Cu$_{2}$S (P4$_{3}$2$_{1}$2, tetragonal), -1% uniaxial strain along [110] by r2SCAN → calculated VBM–CBM gap 0.89 eV; vs measured: unstrained Cu2S (P21/c): band gap 1.2 eV (indirect)
Lu$_{2}$Se$_{3}$ (R$\bar{3}$c, rhombohedral), on the lattice of Lu2S3 by r2SCAN → m$_{e}$* 0.62 m_0
SnCSi$_{2}$O$_{8}$ (Pmmm, orthorhombic) by PBEsol → density ρ 4.922 g/cc, mean nearest-neighbour (NN) spacing 1.770 Å, lattice parameter a 2.728 Å, lattice parameter b 6.217 Å, lattice constant c 6.263 Å, C-site bond length averaged over the 6 nearest neighbours 1.815 Å
P$_{2}$O$_{2}$Se (I4/mmm, tetragonal) by PBEsol → density ρ 4.703 g/cc, mean nearest-neighbour (NN) spacing 2.178 Å, lattice parameter a 3.412 Å, lattice constant c 10.49 Å, Se-site bond length averaged over the 22 nearest neighbours 3.139 Å
ScTaAl2 (Pmn21) by PBEsol → cell volume per atom 18.4 Å³/atom
PbV$_{2}$P$_{4}$O$_{14}$ (P$\bar{1}$, triclinic) by PBE+U → largest on-site spin moment 1.910 μB
PdTe$_{2}$ (P$\bar{3}$m1, trigonal) by r2SCAN+rVV10 → ΔE$_{f}$ -0.35 eV/atom; vs measured: formation enthalpy -75.75 kJ/mol, or -0.2617 eV/atom (298.15 K, solution calorimetry)
HfAl2 (Fd-3m) by r2SCAN → mean density of states in a window of roughly ±0.2 eV centred on E$_{F}$ 0.240 states/eV per atom, G$_{H}$ 105.7 GPa, Young's modulus E in the Hill approximation 248.9 GPa, elastic stiffness coefficient c$_{11}$ 282.0 GPa, elastic stiffness coefficient c$_{12}$ 52.17 GPa, elastic stiffness coefficient c$_{44}$ 99.91 GPa
ZrSnSe$_{4}$, isolated sheet, +1.6% biaxial strain in its plane by PBEsol → work function φ 5.94 eV
Ga4TeSeS2 (P3m1), +1.5% biaxial strain in the (0001) plane, other dimensions held by HSE06@PBE → calculated lowest direct band-gap energy E$_{dir}$ 0.929 eV
zinc-blende InSb, +3% biaxial strain in the (001) plane, other dimensions held by PBEsol → E(ε) − E(0) 15.07 meV atom⁻¹, mean in-plane stress σ$_{∥}$ (positive = tensile) 2.530 GPa
HfVO$_{4}$ (Pc, monoclinic) by PBEsol → cell volume per atom 10.4 Å³/atom
Ti4S7Se (R3m) by PBEsol → cell volume per atom 18.9 Å³/atom
Ta2Nb2CN3 (P3m1), +1.5% biaxial strain in the (0001) plane by LDA → calculated VBM–CBM gap 0.00 eV
TiGe (F$\bar{4}$3m, cubic) by LDA → cell volume per atom 23.0 Å³/atom
WTiO$_{4}$ (Pmn2$_{1}$, orthorhombic), at 6 GPa by vdW-DF-cx → mean density of states in a window of roughly ±0.4 eV centred on E$_{F}$ 0.406 states/eV per atom
Ru2Co3Au3 (P4mm), -1% uniaxial strain along [100] by PBEsol → magnetic moment per atom 0.91 μ_B/atom
Ca$_{2}$Ge (Fm$\bar{3}$m, cubic), +4.5% biaxial strain in the (001) plane, other dimensions held by PBE → mean nearest-neighbour (NN) spacing 3.216 Å, shortest Ca–neighbor distance in the first coordination shell 3.216 Å, longest Ca bond length in the first coordination shell 3.216 Å
Tl$_{2}$TeCl$_{6}$ (Fm$\bar{3}$m, cubic) by LDA → G$_{H}$ 10.90 GPa, Young's modulus E in the Hill approximation 29.04 GPa, elastic stiffness coefficient c$_{11}$ 40.70 GPa, elastic stiffness coefficient c$_{12}$ 22.95 GPa, elastic stiffness coefficient c$_{44}$ 12.50 GPa
TiMo$_{2}$WTe$_{8}$ (Pmm2, orthorhombic), +3% biaxial strain in the (010) plane by PBE → mean density of states in a window of roughly ±0.4 eV centred on E$_{F}$ 0.391 states/eV per atom
Co2PtAl2 (I4/mmm) by SevenNet-l3i5 (machine-learned potential) → G$_{H}$ 58.78 GPa, Young's modulus E in the Hill approximation 159.8 GPa, elastic stiffness coefficient c$_{11}$ 235.4 GPa, elastic stiffness coefficient c$_{12}$ 155.4 GPa, elastic stiffness coefficient c$_{13}$ 170.2 GPa, elastic stiffness coefficient c$_{33}$ 247.1 GPa
TaMoN2 (Imm2), -1.2% uniaxial strain along [010] by PBEsol → mean density of states in a window of roughly ±0.2 eV centred on E$_{F}$ 0.384 states/eV per atom, E(ε) − E(0) 3.338 meV atom⁻¹, axial stress under uniaxial loading (tensile positive) -8.620 GPa
CsPbClBr$_{2}$ (P4/mmm, tetragonal) by PET-OMAD-S (machine-learned potential) → lowest optical phonon frequency at Γ (imaginary shown as negative) -32.23 cm-1
Ti$_{5}$CN$_{4}$ (Immm, orthorhombic) by PBE → mean density of states in a window of roughly ±0.2 eV centred on E$_{F}$ 0.387 states/eV per atom
zinc-blende SnGe by r2SCAN (remark: without LO-TO splitting) → highest phonon wavenumber at q = 0 (without LO–TO splitting) 239 cm-1
LaIr$_{3}$Si$_{2}$ (P6/mmm, hexagonal), -1% biaxial strain in the (0001) plane by PBE → cell volume per atom 16.8 Å³/atom
Cd2GaNbO6 (P4/mmm) by PBE → cell volume per atom 12.3 Å³/atom
InGa2Al2As5 (R3m) by PBEsol → ΔE$_{f}$ -0.32 eV/atom
MgZn$_{2}$O$_{3}$ (Cm, monoclinic), +2% uniaxial strain along [010] by PBE → m$_{e}$* 0.22 m_0
Cu5CoSn2 (Pmm2), at 10 GPa by PBE → longest Cu bond length in the first coordination shell 2.904 Å, volumetric strain -6.790 %
WTaSe$_{3}$Te (P3m1, trigonal) by r2SCAN → mean density of states in a window of roughly ±0.2 eV centred on E$_{F}$ 0.447 states/eV per atom
RuCo$_{3}$GeSi$_{3}$ (R3, rhombohedral), -0.8% uniaxial strain along [11-20] by PBE → magnetic moment per atom 0.12 μ_B/atom